Calculated properties

| formula | symmetry | case | functional | remark | calculated band gap Eg [eV] |
|---|---|---|---|---|---|
| Hf₄SbAsP₂ (11-20) | P-6m2 | film thickness 9.3 Å | DFT (r2SCAN) | - | 0.00 |
| Hf₂ZrC₂N (11-20) | P3m1 | film thickness 4.9 Å | hybrid DFT (HSE06) | - | 0.00 |
| TiCuSb (100) | I4/mmm | film thickness 11.6 Å | SG4 | - | 0.00 |
| VGe₂O₆ (001) | C2/c | film thickness 10.4 Å | DFT (PBEsol) | - | 0.00 |
| CsCaBr₃ | Cmcm | - | hybrid DFT (HSE06) | - | 5.56 |
| Ti4VFe5 | P4/mmm | (110) surface, 8.2 Å film | DFT (r2SCAN) | doubtful | 0.00 |
| HfVSe₄ | P2₁/m | - | HSE06+D3(BJ) | - | 0.00 |
| SrCa₂PdAl₃Ge₂ | Amm2 | - | DFT (PBEsol) | - | 0.00 |
| CsO₃ (001) | P2₁/c | film thickness 3.9 Å | hybrid DFT (HSE06) | doubtful: the cells may differ in a second way, such as a distortion that only some of them made, so their differences needn't come from the stated change | 0.52 |
| In₂B₂As₃Sb | Cm | - | hybrid DFT (HSE06) | - | 0.00 |
| Pd₈Au (100) | I4/mmm | film thickness 12.4 Å | DFT (PBEsol) | - | 0.00 |
| NbWMoSe6 | Cm | sheet, 1 layer | HSE06+D3(BJ) | - | 0.00 |